Simulation summary

crystal & case & theory & remark & result \\
\hline
Ru(tmm) adsorbed on Ru(0001) & tmm: trimethylenemethane & optB88-vdW//rev-vdW-DF2 & the same calculation in rev-vdW-DF2 missed its lab check & formation energy, ΔE_form, using solid Ru, CH4 gas and H2 gas as references 3.86 eV \\
CCCCC* on Rh(111) & - & rev-vdW-DF2 & this method missed its lab check & formation energy relative to CH4(g) and H2(g) 8.50 eV \\